Computed values

crystal, system, method, remark, result
Pca2_1 HfO2 (111) slab in vacuum (5 cation layers), "biaxially strained by +3%, bare surfaces, polar axis [001]", one-shot HSE06 on r2SCAN+rVV10 orbitals and geometries, not checked against measurements; includes the effect of the field from its faces' net charge, "(E_slab − N·E_bulk)/(2A), with E_bulk at the same strain as the slab 1.409 J/m^2; energy above the unstrained bulk P21/c phase 549.6 meV per cation"
"t-Hf0.5Zr0.5O2 (110) slab in vacuum (P42/nmc, 2 cation layers)", "indexed on a 3.6 × 3.6 × 5.2 Å cell, Hf and Zr in alternate planes, in-plane lattice relaxed, with areas as cut, bare, held to its symmetry", one-shot HSE06 on r2SCAN+rVV10 orbitals and geometries, "not checked against measurements; the film left that phase as it relaxed, and what it became depends on the search", "surface excess energy per unit area relative to the parent crystal, averaged over both sides 2.678 J/m^2; total energy relative to the bulk m-phase (P21/c) 2317.8 meV per cation"
a free-standing (001) film of 6 cation layers cut from polar orthorhombic (Pca21) ZrO2, "polar axis c, at +1.5% biaxial strain, bare, faces named by its polarization as cut", LDA on r2SCAN+rVV10 geometries, "not checked against measurements; the film left that phase as it relaxed, and what it became depends on the search", "(E_slab − N·E_bulk)/(2A), with E_bulk at the same strain as the slab 1.523 J/m^2; energy above the unstrained bulk P21/c phase 522.9 meV per cation; ΔE_vac (P+ surface minus P− surface) -0.01 eV"